DFT results

Task: estimate the r2SCAN+rVV10 result for Pmn21 Cu2MgSiSe4(010) on Fm-3m CdF2(111).
Answer: ideal work of separation (W_sep) 0.512 J m⁻², minimum interfacial distance 2.17 Å and interface dipole potential step ΔV 0.111 eV

Task: estimate the r2SCAN+rVV10 result for Al(111) grown on ScAl3N4(010) [wurtzite (11-20)] (remark: this method failed a lab check: work of separation).
Answer: ideal work of separation (W_sep) 1.78 J m⁻²

Task: estimate the r2SCAN+rVV10 result for BaBiO3(001) grown on GdVO4(110).
Answer: ideal work of separation (W_sep) 0.964 J m⁻², minimum interfacial distance 2.24 Å and interface dipole potential step ΔV -1.98 eV

Q: What does r2SCAN+rVV10 give for Nb3Pt(100) grown on NiSi(001)?
A: The ideal work of separation (W_sep) is 4.75 J m⁻², the minimum interfacial distance is 2.37 Å and the ΔΦ (film relative to the substrate) is -0.0163 eV.

Task: estimate the r2SCAN+rVV10 result for In(001) grown on Y2C(10-14).
Answer: ideal work of separation (W_sep) 1.78 J m⁻², minimum interfacial distance 2.35 Å and ΔΦ (film relative to the substrate) 1.09 eV

Task: estimate the r2SCAN+rVV10 result for Pnma LaLuO3(100) on P42/mnm MnF2(100).
Answer: ideal work of separation (W_sep) 1.54 J m⁻², minimum interfacial distance 1.95 Å and interface dipole potential step ΔV -0.821 eV

Task: estimate the r2SCAN+rVV10 result for AlF3(10-11) grown on LiNbO2(0001).
Answer: ideal work of separation (W_sep) 0.607 J m⁻², minimum interfacial distance 1.83 Å and interface dipole potential step ΔV 3.82 eV

Q: What does r2SCAN+rVV10 give for GeAsSe(001) grown on AgTaF6(001)?
A: The ideal work of separation (W_sep) is 0.571 J m⁻², the minimum interfacial distance is 2.65 Å and the interface dipole potential step ΔV is -1.28 eV.